DFT results

Fe-Co compound FeCo₃ (P4/mmm) by MACE-MPA-0 (machine-learned potential) -> ΔH_f 0.03 eV per atom
Y₂Ni₄AlGe₃ (yttrium nickel aluminum germanide) (P-4m2) by optPBE-vdW (remark: doubtful: it includes the strain energy of another functional's geometry) -> ΔH_f -0.71 eV per atom
HfVPtS₆ (hafnium vanadium platinum sulfide) (Cm) by BEEF-vdW (remark: doubtful: it includes the strain energy of another functional's geometry) -> ΔH_f -0.90 eV per atom
ZrTiO4 (C2/m) by LDA -> ΔH_f -3.53 eV per atom [expt.: ZrTiO4 (Pbcn): formation enthalpy = -2024.1 kJ/mol (298 K)]
Nb₄CN₃ (Cmmm) by HSE06 (remark: doubtful: it includes the strain energy of another functional's geometry) -> ΔH_f -1.03 eV per atom
NbPd₃Ge₂ (niobium palladium germanide) (P6₃/mmc) by PBEsol -> ΔH_f -0.40 eV per atom
Na2HgSnSe4 (I-42m) by HSE06 -> ΔH_f -0.71 eV per atom
Rb₂Sb₂OSe₃ (P1) by r2SCAN -> ΔH_f -1.00 eV per atom